Simulation summary

[PBEsol] Zn2CdBe4STe6 in Cm, #8: theoretical band gap E_g = 1.55 eV
[PBEsol] LuAgMo2O8 in P-3m1, #164 (remark: doubtful): average electron effective mass = 2.09 m_e
[r2SCAN] barium molybdate in I41/a, #88, at 16 GPa: single-crystal elastic constant C33 = 133.0 GPa, single-crystal elastic constant C44 = 30.11 GPa, Poisson's ratio ν_H in the Hill approximation = 0.424, speed of sound (longitudinal, polycrystalline) = 5.123 km/s, transverse acoustic velocity v_T in polycrystalline form = 1.864 km/s, Debye temperature Θ_D from the average sound velocity = 261.1 K
[SevenNet-l3i5 (machine-learned potential)] CdCoO2 in P4/nmm, #129 (remark: not the ground state; without LO-TO splitting): highest Γ-point phonon frequency = 467 cm⁻¹
[HSE06] SnCu2Zn3O6 in P31m, #157: formation energy per atom = -1.14 eV per atom
[PET-OMat-S (machine-learned potential)] Hf2RhCu3Al2 in P3m1, #156: formation energy per atom = -0.48 eV per atom
[PBEsol] CuGa4MnSe8 in R3m, #160, +3% biaxial strain in the (0001) plane: average volume per atom = 21.8 Å³ per atom
[PET-OMat-S (machine-learned potential)] Mn4CuAl5 in P4/mmm, #123: K_0 = 137 GPa
[r2SCAN] ZrRuSi in Ima2, #46: density ρ = 7.702 g/cm3, ⟨d_NN⟩ = 2.577 Å, lattice parameter a = 7.393 Å, unit-cell edge length b = 11.53 Å, length of lattice vector c = 6.689 Å, minimum distance from Ru to any other atom = 2.466 Å
[PET-OMat-S (machine-learned potential)] Ru3PtAl4 in R-3m: formation energy per atom = -0.81 eV per atom
[GW (G0W0 from PBE)] ordered Mg0.5Zn0.5O in R-3m, #166: theoretical band gap E_g = 4.52 eV [experiment: Mg0.5Zn0.5O (alloy): band gap 4.5 eV (film)]
[HSE06] AgTePSe in R3m: average electron effective mass = 0.07 m_e